{"compound": "Li₂SiTe₃", "space_group": "Cc", "method": "DFT-PBEsol", "lowest Γ-point phonon frequency excluding acoustic modes (imaginary reported as negative) [cm-1]": 32.07, "average high-frequency dielectric constant": 7.151, "n_avg (long-wavelength limit, mean over directions)": 2.674}
{"compound": "ZnCdLi₂As₂", "space_group": "R3m", "method": "PET-MAD-S 1.6 (machine-learned potential)", "lowest Γ-point phonon frequency excluding acoustic modes (imaginary reported as negative) [cm-1]": 62.29, "lattice thermal conductivity (κ_xx + κ_yy + κ_zz)/3 at 300 K [W/mK]": 3.212, "κ_L (⊥ c, 300 K) [W/mK]": 3.316, "κ_L along the c axis at 300 K [W/mK]": 3.003, "Tr(κ_L)/3 at 300 K with zero isotopic mass variance [W/mK]": 3.256}
{"compound": "Mn₃VGe₂C₂", "space_group": "P3m1", "method": "DFT (r2SCAN)", "lowest Γ-point phonon frequency excluding acoustic modes (imaginary reported as negative) [cm-1]": 105.4}
{"compound": "Ca₄N₂ClI", "space_group": "R3̄m", "system": "(112̄0) in-plane biaxial strain of +2.4%, no out-of-plane cell relaxation", "method": "SevenNet-l3i5 (machine-learned potential)", "lowest Γ-point phonon frequency excluding acoustic modes (imaginary reported as negative) [cm-1]": 44.99}
{"compound": "AgK₂SbO₄", "space_group": "I4̄", "system": "(001) in-plane biaxial strain of +2%, no out-of-plane cell relaxation", "method": "DFT-PBEsol", "lowest Γ-point phonon frequency excluding acoustic modes (imaginary reported as negative) [cm-1]": -37.08}
{"compound": "Al₂In₃P₄Sb", "space_group": "Imm2", "system": "+0.8% uniaxial deformation along [100]", "method": "SevenNet-0 (machine-learned potential)", "lowest Γ-point phonon frequency excluding acoustic modes (imaginary reported as negative) [cm-1]": 44.75}
{"compound": "AgAuMg₆", "space_group": "I4/mmm", "method": "PET-OMat-S (machine-learned potential)", "lowest Γ-point phonon frequency excluding acoustic modes (imaginary reported as negative) [cm-1]": 45.59}
{"compound": "CoPdPt2N", "space_group": "P4/mmm", "method": "MACE-MPA-0 (machine-learned potential)", "lowest Γ-point phonon frequency excluding acoustic modes (imaginary reported as negative) [cm-1]": -54.87}
{"compound": "Zn₂Ni₃Mo", "space_group": "P4/mmm", "method": "DFT-PBEsol", "lowest Γ-point phonon frequency excluding acoustic modes (imaginary reported as negative) [cm-1]": 107.7, "phonon-induced electrical resistivity parallel to the basal plane at 300 K [μΩ·cm]": 13.77, "c-axis electron-phonon resistivity at 300 K [μΩ·cm]": 13.08, "electron-phonon coupling constant λ": 0.297, "mean free path of electrons at 300 K [nm]": 8.421}
{"compound": "Co₃FeCa₂Si₂P₂", "space_group": "C2", "system": "(001) in-plane biaxial strain of +2.4%, no out-of-plane cell relaxation", "method": "DFT-PBEsol", "lowest Γ-point phonon frequency excluding acoustic modes (imaginary reported as negative) [cm-1]": 160.6}
{"compound": "CdMg₇O₈", "space_group": "Pmmm", "method": "DFT-PBEsol", "lowest Γ-point phonon frequency excluding acoustic modes (imaginary reported as negative) [cm-1]": 121.0, "lattice thermal conductivity (κ_xx + κ_yy + κ_zz)/3 at 300 K [W/mK]": 11.45, "Tr(κ_L)/3 at 300 K with zero isotopic mass variance [W/mK]": 11.79}
{"compound": "FeNi3Al4", "space_group": "P4/mmm", "system": "-1.2% biaxial strain in the (100) plane", "method": "hybrid DFT (HSE06)", "lowest Γ-point phonon frequency excluding acoustic modes (imaginary reported as negative) [cm-1]": 126.8}
{"compound": "InAu₂CuSb₂", "space_group": "P4̄m2", "method": "PET-OMat-S (machine-learned potential)", "lowest Γ-point phonon frequency excluding acoustic modes (imaginary reported as negative) [cm-1]": -29.10}
{"compound": "Ca₂N₂F", "space_group": "C2/c", "method": "PET-OMat-S (machine-learned potential)", "lowest Γ-point phonon frequency excluding acoustic modes (imaginary reported as negative) [cm-1]": 127.6}
{"compound": "AgCoBa₂C", "space_group": "P4/mmm", "system": "at 3 GPa", "method": "DFT (r2SCAN)", "lowest Γ-point phonon frequency excluding acoustic modes (imaginary reported as negative) [cm-1]": 23.15}
{"compound": "MoTa₃O₆", "space_group": "R3", "method": "PET-OMat-S (machine-learned potential)", "lowest Γ-point phonon frequency excluding acoustic modes (imaginary reported as negative) [cm-1]": 122.7}